We ran optB86b-vdW on r²SCAN geometries on vacancy-assisted vanadium migration in Nb4N3 in I4/mmm (Nb-site substitutional–vacancy pair, vacancy also on the Nb site) and found that its magnetic moment of V (at the transition state) is 0 μB.